Computed values

With harmonic transition-state theory on optB88-vdW//rev-vdW-DF2, we obtain for the reaction Mo(CH2CHCH2)Cp(CO)2* → Mo(cyclo[CCHCHCHCH])(CH2CHCH2)(CO)2* + H* on Mo(110) precovered with 9.1 CO per nm² (1.75 nm² cell) (remark: the same calculation in rev-vdW-DF2 missed its lab check on clean surfaces' barriers; the barrier may be far too high, as the path may not begin at the reactant's lowest pose; may be too fast, as any rise to the separated fragments isn't counted) a decadic logarithm of the forward rate coefficient in s⁻¹ at 200 °C of -11.3, a decadic logarithm of the forward rate coefficient in s⁻¹ at 300 °C of -6.9 and a decadic logarithm of the forward rate coefficient in s⁻¹ at 400 °C of -3.8.
Calculations on the loss of one O atom from adsorbed CCCH2CH2C(O)O to the Ir(100) surface, leaving CCCH2CH2CO* and O* with harmonic transition-state theory on RPBE//rev-vdW-DF2 yield a decadic logarithm of the forward rate coefficient in s⁻¹ at 200 °C of 7.2, a decadic logarithm of the forward rate coefficient in s⁻¹ at 300 °C of 8.1, a decadic logarithm of the forward rate coefficient in s⁻¹ at 400 °C of 8.7 and a log10 of the reverse rate constant in s⁻¹ at 300 °C, per site at unit coverages of 8.2.
With harmonic transition-state theory on optB88-vdW//rev-vdW-DF2, we obtain for C–H bond scission in C5H6* to give C5H5* and H* on Rh(100) (remark: the same calculation in rev-vdW-DF2 missed its lab check on barriers) a decadic logarithm of the forward rate coefficient in s⁻¹ at 200 °C of 11.3, a decadic logarithm of the forward rate coefficient in s⁻¹ at 300 °C of 11.7, a decadic logarithm of the forward rate coefficient in s⁻¹ at 400 °C of 11.9, a log10 of the reverse rate constant in s⁻¹ at 300 °C, per site at unit coverages of 4.1 and a log₁₀ of the surface reaction probability per collision from the gas phase at 300 °C of 0.0.
Calculations on the reaction of adsorbed Si2H6 with adsorbed fluorine to form adsorbed SiH3SiH2 and adsorbed HF on Mo/Si-terminated tetragonal MoSi2(110) with harmonic transition-state theory on r2SCAN+rVV10//rev-vdW-DF2 (remark: the same calculation in rev-vdW-DF2 missed its lab check on barriers; an adsorbate has partly split) yield a log10 of the forward rate constant in site⁻¹ s⁻¹ at 200 °C and unit coverages of 2.2, a log10 of the forward rate constant in site⁻¹ s⁻¹ at 300 °C and unit coverages of 4.1, a log10 of the forward rate constant in site⁻¹ s⁻¹ at 400 °C and unit coverages of 5.4 and a log10 of the reverse rate constant in s⁻¹ at 300 °C, per site at unit coverages of 8.6.
With harmonic transition-state theory on RPBE//rev-vdW-DF2, we obtain for the loss of one H atom from adsorbed CH3OH to the Ru(0001) surface, leaving CH3O* and H*, at an oxygen precoverage of 11.8 atoms per nm² (1.02 nm² cell) a decadic logarithm of the forward rate coefficient in s⁻¹ at 200 °C of 0.1, a decadic logarithm of the forward rate coefficient in s⁻¹ at 300 °C of 2.3, a decadic logarithm of the forward rate coefficient in s⁻¹ at 400 °C of 3.9, a log10 of the reverse rate constant in s⁻¹ at 300 °C, per site at unit coverages of 7.0 and a base-10 logarithm of the reaction probability per incident gas molecule at 300 °C, if not blocked by the layer of -15.0.
With harmonic transition-state theory on optB88-vdW//rev-vdW-DF2, we obtain for decomposition of adsorbed CH2C(CH)CH to adsorbed CH2CCH and adsorbed CH on Al/Ru-terminated RuAl(110) (remark: the same calculation in rev-vdW-DF2 missed its lab check on barriers) a decadic logarithm of the forward rate coefficient in s⁻¹ at 200 °C of 10.8, a decadic logarithm of the forward rate coefficient in s⁻¹ at 300 °C of 11.2, a decadic logarithm of the forward rate coefficient in s⁻¹ at 400 °C of 11.5 and a log10 of the reverse rate constant in s⁻¹ at 300 °C, per site at unit coverages of 3.8.
With harmonic transition-state theory on optB88-vdW//rev-vdW-DF2, we obtain for the reaction Al(CH3CH(CH2)CH3)(Cp)* → Al(Cp)* + CH3CH(CH2)CH3* on Al-terminated NiAl(100) (remark: the same calculation in rev-vdW-DF2 missed its lab check on barriers; an adsorbate's ring lies on the surface, and has nearly left its metal) a decadic logarithm of the forward rate coefficient in s⁻¹ at 200 °C of 5.4, a decadic logarithm of the forward rate coefficient in s⁻¹ at 300 °C of 6.6, a decadic logarithm of the forward rate coefficient in s⁻¹ at 400 °C of 7.5 and a log10 of the reverse rate constant in s⁻¹ at 300 °C, per site at unit coverages of 3.8.
Calculations on the dissociation of adsorbed SiCl4 into adsorbed SiCl3 and adsorbed Cl on the Si-terminated (111) surface of CoSi2 precovered with 3.4 ethylcyclopentadienyl (EtCp) per nm² (1.49 nm² cell) with harmonic transition-state theory on rev-vdW-DF2 (remark: this method missed its lab check on clean surfaces' barriers; the layer has a lower arrangement that the search missed; the barrier may be too low, as DFT didn't follow the whole path; may be too fast, as any rise to the separated fragments isn't counted) yield a decadic logarithm of the forward rate coefficient in s⁻¹ at 200 °C of -4.3, a decadic logarithm of the forward rate coefficient in s⁻¹ at 300 °C of -1.2, a decadic logarithm of the forward rate coefficient in s⁻¹ at 400 °C of 0.9 and a base-10 logarithm of the reaction probability per incident gas molecule at 300 °C, if not blocked by the layer of -14.1.
With harmonic transition-state theory on r2SCAN+rVV10//rev-vdW-DF2, we obtain for Al(CH3)2Cl* → Al(CH3)Cl* + CH3* on the Al/Sc-terminated Al3Sc(111) surface with 16.4 preadsorbed Al atoms/nm² (1.16 nm² cell) (remark: the same calculation in rev-vdW-DF2 missed its lab check on clean surfaces' barriers; the surface itself rearranges; an adsorbed state may be short-lived; the saddle has no imaginary mode on a rigid slab; may be too fast, as any rise to the separated fragments isn't counted) a decadic logarithm of the forward rate coefficient in s⁻¹ at 200 °C of 8.6, a decadic logarithm of the forward rate coefficient in s⁻¹ at 300 °C of 9.2 and a decadic logarithm of the forward rate coefficient in s⁻¹ at 400 °C of 9.6.
With harmonic transition-state theory on r2SCAN+rVV10//rev-vdW-DF2, we obtain for *SiHCH2CHCH2 decomposition to *CH2CHCH2 + *SiH over the Ni/Si-terminated (010) facet of NiSi (lattice constants b < a < c) (remark: the same calculation in rev-vdW-DF2 missed its lab check on barriers) a decadic logarithm of the forward rate coefficient in s⁻¹ at 200 °C of 2.7, a decadic logarithm of the forward rate coefficient in s⁻¹ at 300 °C of 4.5, a decadic logarithm of the forward rate coefficient in s⁻¹ at 400 °C of 5.8 and a log10 of the reverse rate constant in s⁻¹ at 300 °C, per site at unit coverages of 3.7.